DFT results

compound & space group & case & functional & remark & result \\
\hline
fluorinated ($\bar{1}$11) face of monoclinic-phase HfO$_2$ carrying 18.3 fluorine atoms per square nanometer & - & O atom (bonded to C and Si; one of 2 alike) of intact adsorbed Si(OEt)4, at a coverage of 0.76/nm² & r2SCAN ΔSCF on r2SCAN+rVV10 geometries & not checked against measurements; the surface is metastable, as it has a lower form; a bond of the surface opens & shift in oxygen 1s binding energy from that of oxygen bonded to carbon and silicon in tetraethoxysilane vapour 1.62 eV; initial-state part of the O 1s shift (relative to O bonded to C and Si in gaseous Si(OEt)4) 2.43 eV; final-state (screening) part of the O 1s shift (relative to O bonded to C and Si in gaseous Si(OEt)4) -0.81 eV \\
OH-terminated α-cristobalite SiO$_2$(101) with 4.9 OH nm⁻² as single silanols & - & reaction O-Al(iBu)2* → O-AlH(iBu)* + Me2C=CH2 (β-hydride elimination; following O-H* + Al(iBu)3 → O-Al(iBu)2* + isobutane; the grafted Al is bonded to one O and one OH of the surface), slab area 1.63 nm² per cell & r2SCAN+rVV10 & not checked against measurements; a higher saddle may lie on the way; the path ends above the lowest product, and the step's own rise may be far lower & effective barrier with desorption included (largest climb from any state to a later one along the reaction path) 2.11 eV \\
wurtzite GaN & P63mc & Mg on Ga's site next to Mg on Ga's site, charge -1, spin 1/2, about Cs symmetry, nucleus: N with 2 Ga at 1.93 Å and 2 Mg at 2.10 to 2.14 Å, with the most spin & PBEsol on HSE06 geometries & - & ¹⁴N Fermi contact hyperfine constant 8.87 MHz; ¹⁴N anisotropic hyperfine constant b (A∥ = a + 2b) 17.7 MHz; ¹⁴N NQCC 1.65 MHz; Voronoi spin population of the atom 0.389 electrons \\
Ge & - & S$_{Ge}$-S$_{Ge}$, at the measured lattice, charge +2, atom: Ge with 1 S at 2.39 Å and 3 Ge at 2.43 to 2.47 Å, 2.4 Å from the defect & r2SCAN ΔSCF & such values missed their lab check; one k-point can split like atoms by about 0.3 eV & Ge 2p core-electron binding energy shift (ΔCEBE) relative to the pristine lattice 0.92 eV; initial-state Ge 2p binding-energy shift with respect to the pristine crystal 0.87 eV; final-state contribution to the Ge 2p core-level shift relative to the perfect crystal 0.05 eV \\
beta-Ga$_2$O$_3$ & - & Ti$_{Ga}$-H$_{i}$, charge +1, spin 1/2, on the Ga site with 6 O at a mean 2.00 Å, about C1 symmetry, nucleus: Ga with 4 O at 1.83 to 1.87 Å, 3.42 Å from the atom with the most spin & DD-PBE0 on HSE06 geometries & the isotropic part lacks core polarization & isotropic hf interaction constant a of ⁶⁹Ga 20.5 MHz; dipolar hyperfine coupling T(⁶⁹Ga) (A∥ = A$_{iso}$ + 2T) 0.94 MHz \\
otherwise hydrogen-terminated Si(110) surface & - & band of the Si-H stretch of SiH bonded to three Si (the higher in wavenumber of 2 such; one mode per cell) at the reacting site after the step H2O(g) → OH* + H* (at two bonded surface atoms (bare Si and bare Si)), supercell cross-section 1.3 nm² & r2SCAN+rVV10 & the product may have lower forms & average interatomic distance in the bonds that stretch 1.496 Å; axial component of the bond's Cartesian interatomic force constant 15.8 eV/Å² \\
AlN & - & Ti$_{Al}$-Y$_{Al}$, charge -1, spin 1, about Cs symmetry, nucleus: Al with 4 N at 1.85 to 1.92 Å, 2.87 Å from the atom with the most spin, mean of 2 alike & DD-PBE0 on HSE06 geometries & - & e²qQ/h of ²⁷Al 1.87 MHz; Voronoi spin population of the atom 0.020 electrons \\
non-crystalline In-Ga oxide of metal composition In:Ga = 1:2 & - & Ga atom (bonded to 5 O; 3.59 Å from the defect) at an O vacancy holding one H (charge -1; as H on metal; the missing O was bonded to 1 In and 2 Ga; nearest metals Ga at 1.8 Å, In at 2.1 Å, Ga at 2.4 Å, In at 3.0 Å and Ga at 3.6 Å) & DFT (r2SCAN) & such values missed their lab check; a learned potential made the glass; it may ionize in a larger cell; metals trap two of the electrons, and in HSE06 such forms are almost never as stable as charge +1 & C_Q (e²qQ/h) of ⁷¹Ga 11.1 MHz; EFG asymmetry parameter η 0.64 \\